With DFT (r2SCAN), we obtain for YPd₃Ga₂ (space group P6₃/mmc, #194) a theoretical density of 8.86 g/cm³, an energy above the lowest-energy combination of other phases of -8 meV atom⁻¹, an atomization energy per atom of 4.54 eV atom⁻¹ and a total density of states (TDOS) at EF of 0.39 per eV per atom.
With DFT (r2SCAN), we obtain for TlBeAsO4 (space group Pna21) a theoretical density of 5.85 g/cm³, an energy above the lowest-energy combination of other phases of -61 meV atom⁻¹ and an atomization energy per atom of 4.68 eV atom⁻¹.
Calculations on Ba₄Cu₄₀P₁₆N (space group P1, #1) (ISPIN = 1) with DFT (r2SCAN) yield a theoretical density of 6.92 g/cm³, an atomization energy per atom of 3.90 eV atom⁻¹ and a total density of states (TDOS) at EF of 0.25 per eV per atom.
Measurements on Ca5Al2Sb6 (Pbam) find a density of 4.26 g/cm³ (Ca5Ga2As6 type, single crystal, directly measured density, not X-ray). With DFT (r2SCAN), we obtain for Ca₅Al₂Sb₆ (space group Pbam, #55) a theoretical density of 4.29 g/cm³, an energy above the lowest-energy combination of other phases of -18 meV atom⁻¹ and an atomization energy per atom of 3.48 eV atom⁻¹.
Calculations on Sr₄ZrN₄ (space group P1̄, #2) with DFT (r2SCAN) yield a theoretical density of 4.65 g/cm³, an energy above the lowest-energy combination of other phases of -50 meV atom⁻¹ and an atomization energy per atom of 4.69 eV atom⁻¹.
With DFT (r2SCAN), we obtain for TaMn (space group Pm3̄m, #221) a theoretical density of 13.87 g/cm³, an energy above the lowest-energy combination of other phases of -50 meV atom⁻¹, an atomization energy per atom of 5.72 eV atom⁻¹ and a total density of states (TDOS) at EF of 0.22 per eV per atom.
Calculations on Sr₂Cr₂F₁₀·H₂O (space group Cmce, #64) with r2SCAN+U yield a theoretical density of 3.93 g/cm³ and an energy above the lowest-energy combination of other phases of -19 meV atom⁻¹.
Calculations on B₂Te₃ (space group Imm2, #44) (ISPIN = 1) with r2SCAN+rVV10 yield a theoretical density of 5.99 g/cm³, an atomization energy per atom of 3.73 eV atom⁻¹ and a total density of states (TDOS) at EF of 0.088 per eV per atom.
Calculations on Ag₂HgSnTe₂S₂ (space group C2, #5) with r2SCAN+rVV10 yield a theoretical density of 6.29 g/cm³, an energy above the lowest-energy combination of other phases of 59 meV atom⁻¹ and an atomization energy per atom of 2.92 eV atom⁻¹.
Calculations on ordered In₀.₂Al₀.₈Sb (space group Imm2, #44) with r2SCAN+rVV10 yield a theoretical density of 4.57 g/cm³, an energy above the lowest-energy combination of other phases of 3 meV atom⁻¹ and an atomization energy per atom of 3.39 eV atom⁻¹.
Calculations on In₁₀Si₂O₁₉ (space group Pm, #6) with DFT (r2SCAN) yield a theoretical density of 5.59 g/cm³, an energy above the lowest-energy combination of other phases of 206 meV atom⁻¹ and an atomization energy per atom of 4.69 eV atom⁻¹.
Calculations on Ba₈Nb₇O₂₄ (space group P3m1, #156) with DFT (r2SCAN) yield a theoretical density of 6.27 g/cm³, an energy above the lowest-energy combination of other phases of 32 meV atom⁻¹, an atomization energy per atom of 6.46 eV atom⁻¹ and a total density of states (TDOS) at EF of 0.13 per eV per atom.
With DFT (r2SCAN), we obtain for Ti₂V₂SiC₃ (space group P6₃/mmc, #194) a theoretical density of 5.08 g/cm³, an energy above the lowest-energy combination of other phases of 17 meV atom⁻¹, an atomization energy per atom of 6.56 eV atom⁻¹ and a total density of states (TDOS) at EF of 0.33 per eV per atom.
Calculations on Mg₁₆MnCo₁₅Ge₁₆ (space group I4̄2m, #121) with DFT (r2SCAN) yield a theoretical density of 5.62 g/cm³, an energy above the lowest-energy combination of other phases of 16 meV atom⁻¹, an atomization energy per atom of 3.62 eV atom⁻¹ and a total density of states (TDOS) at EF of 0.43 per eV per atom.
Calculations on Sc₅Se₆ (space group C2/m, #12) with DFT (r2SCAN) yield a theoretical density of 4.82 g/cm³, an atomization energy per atom of 5.13 eV atom⁻¹ and a total density of states (TDOS) at EF of 0.379 per eV per atom.
Calculations on GeSbSe (space group C2/m, #12) with r2SCAN+rVV10 yield a theoretical density of 5.34 g/cm³, an energy above the lowest-energy combination of other phases of 66 meV atom⁻¹ and an atomization energy per atom of 3.28 eV atom⁻¹.